- HfO₂:(Ta,N) in the polar Pca2₁ phase, 3.12% cation-site Ta and 1.56% anion-site N, zero stress, single Hf₃₁TaO₆₃N SQS, homogeneous polarization switching via the tetragonal phase: GGA-PBEsol (remark: the same calculation in r2SCAN+rVV10 missed its lab check; real films switch at far lower fields) intrinsic Ec from the steepest slope of the path (forward) 18.7 MV/cm, backward intrinsic coercive field (maximum-slope estimate from the switching path) 19.2 MV/cm
- Hf(NEt2)4 adsorbed on TiN(111), with a full layer of O in the places of the next N, and H on one O in three, associative (non-dissociative) adsorption at 0.62 nm⁻²: vdW-DF2 (remark: not checked against measurements; an idealized termination; at best metastable, as a reacted form is lower in r2SCAN+rVV10) adsorption energy (negative if bound) -1.10 eV
- gas-phase dissociative electron attachment e⁻ + CH2tBu → CH3C(CH)(CH3)2 + H⁻, parent molecule: neopentyl radical: CCSD(T)//ωB97X-D3(BJ) (remark: not checked against measurements; a ground state's spin is unsure) 0 K thermochemical threshold energy 3.88 eV
- parallel bilayer of SnSe2 on ZrSe2 midway between AbC AbC and AbC BcA stacking, sites labeled bottom to top, uppercase for anions and lowercase for cations, strained to the same lattice parameter: HSE06-D3(BJ) on r²SCAN+rVV10 geometries (remark: not checked against measurements) ΔV (top vacuum − bottom vacuum) -9.5 mV
- thermal ALD of TiSi2 on Si-terminated C54-TiSi2(111) from Ti(C6H6)2, then SiH3Cl, doses: 10 Pa for 2 s then 100 Pa for 10 s, with 5 s purges: a mean-field microkinetic model on RPBE//rev-vdW-DF2 (worse than guessing on published processes) (remark: this model missed its lab check; the model has no sink for the precursor's carbon, so any that stays limits growth; saturation is unsure, as dense layers rebuild the surface; no growth of TiSi2; that may be false, as this functional puts deposition too far uphill) net GPC (Si, 100 °C) 0.00 atoms/nm², net GPC (Ti, 100 °C) 0.00 atoms/nm², net GPC (Si, 200 °C) 0.00 atoms/nm², net GPC (Ti, 200 °C) 0.00 atoms/nm², net GPC (Si, 300 °C) 0.00 atoms/nm², net GPC (Ti, 300 °C) 0.00 atoms/nm²
- adsorbed SiH₂F₂ on Co/Si-terminated CoSi(100): RPBE//rev-vdW-DF2 (remark: the same calculation in rev-vdW-DF2 missed its lab check on binding energies; some starts fell apart, so it may be short-lived) harmonic Gibbs free energy of adsorption at 10 Pa and 200 °C 0.54 eV, harmonic Gibbs free energy of adsorption at 10 Pa and 300 °C 0.78 eV, harmonic Gibbs free energy of adsorption at 10 Pa and 400 °C 1.01 eV
- ZB indium monophosphide, vacancy-Ti pair (V_{In}–Ti_{In}), in the lowest-lying minimum on its diffusion path: r²SCAN (remark: this method missed its lab check) relaxation volume ΔV_rel of the -2 charge state, Fermi energy at the valence band edge -25.7 Å3, defect relaxation volume in charge state -2 at EF = E_CBM -53.0 Å3
- H-covered Si(110) surface, apart from the reacting sites, reaction SiCl2(g) → SiCl2* (addition to dangling bonds; the Si atom bridges the two sites) at two bonded surface atoms (bare Si and bare Si), 1.25 nm² slab cell: HSE06-D3(BJ)//r²SCAN+rVV10 (remark: not checked against measurements) E_rxn (product vs. separated reactants) -2.44 eV
- amorphous indium gallium zinc oxide with an atomic ratio of In:Ga:Zn = 5:1:6, O atom (bonded to 1 In, 1 Ga and 1 Zn; to 2 In, 1 Ga and 1 Zn without the defect; 2.42 Å from the defect) at interstitial H (charge +1; as a hydroxyl; nearest metals In at 2.6 Å, In at 2.6 Å, In at 2.7 Å, In at 2.8 Å and Zn at 3.5 Å): LAK on r²SCAN geometries (remark: such values missed their lab check; a learned potential made the glass; includes a lasting rearrangement of the glass) ¹⁷O C_Q 4.83 MHz
- bare Cu(111) versus methylated amorphous SiO2 (a model of SiOCH), with 2.8 Si-CH3 and 1.4 OH per nm², initial uptake of RuO4 after the inhibitor (dimethylamino)dimethyl(octyl)silane (100 Pa; a full layer wherever it stays), precursor at 10 Pa: transition-state theory on r²SCAN+rVV10 (no better than guessing on published processes) (remark: this method missed its lab check on sticking probabilities; first steps on ideal surfaces, not a film's selectivity; one patch of a glass that a learned potential made; the slab may have a lower form; this approach missed its lab check on selectivity; uptake on Cu(111) may be too high; uptake on SiOCH may be too low) log10 of the ratio of the uptake rate on Cu(111) to that on SiOCH at 150 °C 9.6, log10 of the ratio of the uptake rate on Cu(111) to that on SiOCH at 250 °C 9.4
- the gas-phase dissociative electron attachment e⁻ + RuHCl → RuCl⁻ + H: PBE0-D3(BJ)//ωB97X-D3(BJ) (remark: not checked against measurements; a ground state's spin is unsure) 0 K thermochemical threshold energy 1.03 eV
- Ni2Si [Pnma], (100) surface, outer planes as cut: Ni/Ni/Ni/Ni at depths of 0.0/0.6/1.1/1.7 Å, axes: 5.0 × 3.7 × 7.0 Å: rev-vdW-DF2 (remark: not checked against measurements) γ_surf (at mid-range chemical potentials) 2.86 J m-2, γ_surf (Si-poor limit) 2.60 J m-2, γ_surf (Si-rich limit) 3.12 J m-2
- 2H-tungsten(IV) selenide, interstitial Al atom: r²SCAN+rVV10 with HSE06 band edges (remark: a lower state may be missing; a further charge may be stable) most positive thermodynamically stable charge state 2 e, lowest stable net charge 0.00 e
- RhO* → Rh* + O* on Rh(111): harmonic transition-state theory on r²SCAN+rVV10//rev-vdW-DF2 (remark: the same calculation in rev-vdW-DF2 missed its lab check on barriers; the slab's lower magnetic state isn't used) 200 °C forward rate constant, log10(k/s⁻¹) 11.4, 300 °C forward rate constant, log10(k/s⁻¹) 11.7, 400 °C forward rate constant, log10(k/s⁻¹) 11.9, log₁₀(k_−1/s⁻¹), reverse step, per site with θ = 1 for each reacting adsorbate, T = 300 °C 9.3
- GaN (hexagonal, P63mc) with 2.78% Se occupancy on the N site (1.2×10²¹ cm⁻³), periodic neutral impurities, r2SCAN lattice of the undoped host, spin-orbit coupling neglected: r²SCAN (remark: not checked against measurements) Fermi level relative to the conduction band minimum of the undoped host at the same electron concentration with a jellium background 1.343 eV
- uncovered (0001) face of ruthenium, Cl atom (in Cl3OW; bonded to W, and to 2 Ru of the surface) of reacted WOCl4 (split into Cl3OW (on Ru) and Cl (on Ru)), surface coverage 0.99 nm⁻²: r²SCAN+rVV10 (remark: other products may be lower) length of the Cl–W bond 2.68 Å, minimum Cl–Ru bond distance to the substrate 2.46 Å, maximum Cl–Ru bond distance to the substrate 2.67 Å, vertical position with respect to the top non-H surface atom prior to adsorption 2.2 Å
- the reaction CoCl2(g) → Co(s) + Cl2(g): optB88-vdW//rev-vdW-DF2 (remark: this method missed its lab check, putting depositions too far uphill) electronic contribution to the reaction energy 0.39 eV, ΔG at 200 °C with each gas at 1 bar 0.61 eV, ΔG at 300 °C with each gas at 1 bar 0.65 eV, ΔG at 400 °C with each gas at 1 bar 0.70 eV
- tungsten silicide [I4/mmm], randomly distributed Si vacancies, concentration 18% on the silicon sublattice, 12.2 per 100 sites overall: r²SCAN on PBEsol geometries (remark: a cell changed shape, which a film might not allow) approximate W share of the projected DOS at the Fermi level 88 %, approximate Si share of the projected DOS at the Fermi level 12 %
- atomic H adsorbed on bare rutile TiO2(110), coverage 0.87 per nm²: r²SCAN+rVV10 (remark: a self-trapped state could be lower; the gap nearly closes, so it's sensitive to the cell and method) slab deformation energy 1.34 eV, adsorbate-surface interaction energy relative to the deformed fragments -3.98 eV, adsorption energy contribution from nonlocal vdW correlation -0.04 eV, ZPE change on adsorption 0.28 eV, maximum adsorbate vibrational wavenumber (harmonic approximation) 3753 cm-1
- gaseous Ti(SH)3, name: tris(sulfanyl)titanium: ωB97X-D3(BJ) Hirshfeld atomic charge of Ti 0.38 e, sum of Hirshfeld atomic charges within each sulfanyl group -0.12 e, Hirshfeld spin population ρ_spin(Ti) 1.00, Hirshfeld spin population on each sulfanyl ligand -0.01
- amorphous In-Ga-Zn oxide (In:Ga:Zn = 1:2:1), O atom (bonded to 1 In and 2 Ga; 2.70 Å from the defect) at an O vacancy holding two H (charge +2; as one H on metal and a hydroxyl; the missing O was bonded to 1 In, 2 Ga and 1 Zn; nearest metals Zn at 1.8 Å, In at 2.0 Å, Ga at 2.4 Å, Ga at 2.8 Å and Ga at 3.2 Å): r²SCAN (remark: such values missed their lab check; a learned potential made the glass; includes a lasting rearrangement of the glass) ¹⁷O C_Q 5.40 MHz, ηQ 0.32
- adsorbed Ru monomer on a pseudomorphic Ta double layer on Mo(110): r²SCAN+rVV10 (remark: not checked against measurements; the added element's arrangement is assumed) surface migration energy by the hopping mechanism, easiest direction 0.616 eV
- Mo/o-Hf₀.₅Zr₀.₅O₂/Mo stack in short circuit ((001)-oriented Pca2_1 film, (110)-oriented metal), 8 cation planes thick, ordered alloy, bcc Mo strained to fit the film, abrupt single-domain model, polarization counted from cubic fluorite, with 1/2 O added and 1/2 H added for each outermost cation at its top interface, polarized toward the top interface: r²SCAN+rVV10 (remark: not checked against measurements) Ez in the film (+z along the out-of-plane polarization) -0.7 MV/cm
- ε1-tricopper germanide, with lattice parameters ordered a < b: GGA-PBEsol (remark: not checked against measurements) Sharvin conductance per unit area through the (111) plane 0.797 ×10¹⁵ S/m², ballistic conductance per area, mean over all planes 0.790 ×10¹⁵ S/m²
- baddeleyite-type hafnium(IV) oxide, Ir substitutional on Hf, spin state with total moment 3 μB for defect charge +2 and 2 μB for defect charge +1, metastable form of the defect at charge +1: r²SCAN (remark: the spin is unsure; such values missed their lab check) PL FWHM (0 K, electron capture, initial charge +2) 0.46 eV
- amorphous InGaZnO₄ cooled from the melt at 270 K/ps, Zn atom (with a share of the trapped electrons; neighbours O at 1.90, 1.97 and 2.48 Å; nearest metal Zn at 2.68 Å; 1.4 Å from the defect) at an O vacancy (charge 0; the missing O was bonded to 1 In and 2 Zn; nearest metals Zn at 1.4 Å, In at 1.7 Å, Zn at 1.8 Å, In at 3.2 Å and Zn at 3.5 Å): LAK ΔSCF on r²SCAN geometries (remark: not checked against measurements; a learned potential made the glass; the structure isn't a minimum in HSE06) Zn 2p core-level binding energy shift relative to the Zn average in the defect-free film 0.45 eV
- solid Ga(C17H30N3)(Me)2 (C17H30N3 has SMILES C1CCC(N=C([N-]C2CCCCC2)N2CCCC2)CC1), molecular crystal, space group Pbcn, 4 formula units per primitive cell, hypothetical packing copied from the Al analogue: r²SCAN+rVV10//rev-vdW-DF2 (remark: the same calculation in rev-vdW-DF2 missed its lab check on differences between like compounds) electronic sublimation energy (no vibrational corrections) 145.4 kJ/mol, estimated sublimation enthalpy ΔH_sub at 298 K (static ΔE_sub − 2RT) 140.4 kJ/mol
- Zr_W substitutional defect in amorphous WN, avg. over sites: PBEsol on r²SCAN geometries (remark: not checked against measurements; a learned potential made the glass; sites were chosen for an easy hop of the host's atom) E_bind to an adjacent W vacancy (> 0 for attraction) -0.15 eV, barrier to jump into a neighbouring W vacancy 0.60 eV, vacancy-mechanism activation energy referenced to W self-diffusion, ΔEm − Eb with Eb positive for attraction -0.44 eV
- Al-terminated NiAl(100) with one Ni atom 4.3 Å below the surface replaced by O, optimized geometry has O off its nominal site: BEEF-vdW on rescaled rev-vdW-DF2 geometries (remark: the same calculation in rev-vdW-DF2 missed its lab check on pure metals; the clean slab may be magnetic) substitution energy E_sub with μ_O = E(H₂O) − E(H₂) in the gas phase and μ_Ni from FM bulk Ni 1.33 eV
- amorphous SiO₂ functionalized with Si-CH₃ at 4.1 groups per nm², etch step (*O)3Si(CH3) + H2O(g) → (*O)3Si(OH) + CH4(g) (H2O replacing CH3), initial d(Si-O) = 1.62, 1.64, 1.67 Å and d(Si-C) = 1.85 Å at the reacting Si, 1.85 Å bond broken, cell area 1.45 nm²: rev-vdW-DF2//r²SCAN+rVV10 (remark: r2SCAN+rVV10 missed its lab check on barriers; may include the release of crowding strain; one patch of a glass that a learned potential made; one site of one small amorphous model) intrinsic activation barrier (referenced to the adsorbed reactants) 2.00 eV, relative TS energy (separated reactants = 0) 1.66 eV, transition-state energy relative to the adsorbed products 3.01 eV
- the gas-phase ion-pair formation e⁻ + OtBu → Me2CO⁺ + CH3⁻ + e⁻, parent molecule: tert-butoxyl radical: CCSD(T)//ωB97X-D3(BJ) (remark: not checked against measurements) 0 K thermochemical threshold energy 9.69 eV
- interstitial H in amorphous In-Ga-Zn oxide (In:Ga:Zn = 2:1:3), 162-atom sample no. 1, Fermi level at the conduction band minimum, against ½H2: r²SCAN (remark: a learned potential made the glass; the activation energy is too high, to judge by measurements) formation energy of the most stable site plus percolation barrier for migration, charge +1 -0.05 eV